Calculated properties

## B6 V2 W1 (R-3m, #166)
PET-OMat-S (machine-learned potential) results
min. optical phonon freq. at Γ (imag. as negative): 138.3 1/cm

## Ni2PdIn (P4/mmm)
PBEsol results
min. optical phonon freq. at Γ (imag. as negative): 119.6 1/cm

## Al1 As1 B3 Sb3 (R3m, #160)
r²SCAN results
min. optical phonon freq. at Γ (imag. as negative): 51.34 1/cm

## Cu3 In1 (Pm-3m, #221)
r²SCAN results
min. optical phonon freq. at Γ (imag. as negative): 111.7 1/cm
electron-phonon interaction constant lambda: 0.337
electronic mean free path ℓ at 300 K: 15.40 nm